crystal & space group & case & functional & remark & smallest-magnitude principal value of the ⁶⁹Ga hyperfine tensor [MHz] & middle principal value of A(⁶⁹Ga) by magnitude [MHz] & principal value of A(⁶⁹Ga) with the greatest magnitude [MHz] \\
\hline
GaN (gallium(III) nitride) & - & (Li$_{Ga}$–Vac$_{N}$) defect complex, charge 0, spin 1/2, about Cs symmetry, nucleus: Ga with 4 N at 1.93 to 1.99 Å, 5.27 Å from the atom with the most spin, mean of 2 alike & DFT-HSE06 & this charge is never the stable one; rough, as it's sensitive to the k-mesh; the isotropic part lacks core polarization & 23.0 & 23.2 & 28.5 \\
β-gallia & C2/m & (S$_{O}$–S$_{O}$) defect complex, charge +1, spin 1/2, on the O site with 3 Ga at a mean 1.91 Å and the O site with 3 Ga at a mean 1.91 Å, about Ci symmetry, nucleus: Ga with 5 O at 1.93 to 2.09 Å and 1 S at 2.36 Å, 2.36 Å from the atom with the most spin, mean of 2 alike & DFT-HSE06 & this charge is never the stable one; the isotropic part lacks core polarization & 183 & 184 & 231 \\
zinc-blende GaAs & F-43m & C on As's site next to a vacancy of As, charge -1, spin 1/2, about C1 symmetry, nucleus: Ga with 4 As at 2.45 to 2.48 Å, 4.09 Å from the atom with the most spin & DFT-HSE06 & this charge is never the stable one; the isotropic part lacks core polarization & 155 & 157 & 174 \\
GaP (gallium(III) phosphide) & - & (N$_{P}$–H$_{i}$) defect complex, charge 0, spin 1/2, about C3v symmetry, nucleus: Ga with 4 P at 2.35 to 2.36 Å, 3.7 Å from the atom with the most spin, mean of 3 alike & DFT-HSE06 & the isotropic part lacks core polarization & 107 & 110 & 124 \\